underdense amorphous InGaZnO₄ of density 5.53 g/cm³, O atom (bonded to 1 Ga and 2 Zn at 1.81 to 1.95 Å), defect-free, melt-quenched sample 3 | LAK on r2SCAN geometries (remark: such values missed their lab check; a learned potential made the glass) | ¹⁷O quadrupolar coupling constant C_Q 4.62 MHz
a-InGaZnO (In:Ga:Zn = 1:3:6), O atom (bonded to 1 Ga and 3 Zn at 1.91 to 2.07 Å), defect-free, melt-quenched sample 2 | r2SCAN with semicore states (remark: such values missed their lab check; a learned potential made the glass) | ¹⁷O quadrupolar coupling constant C_Q -2.60 MHz
amorphous In-Ga-Zn oxide (In:Ga:Zn = 1:3:2), O atom (bonded to 1 Ga and 2 Zn at 1.85 to 1.95 Å), defect-free, quenched sample 1 | r2SCAN (remark: such values missed their lab check; a learned potential made the glass) | ¹⁷O quadrupolar coupling constant C_Q 4.37 MHz | EFG asymmetry parameter η 0.78
a-InGaZnO (In:Ga:Zn = 3:1:2), O atom (bonded to 2 In and 1 Ga at 1.83 to 2.22 Å), defect-free, melt-quenched sample 2 | HSE06 on r2SCAN geometries (remark: such values missed their lab check; a learned potential made the glass) | ¹⁷O quadrupolar coupling constant C_Q 4.81 MHz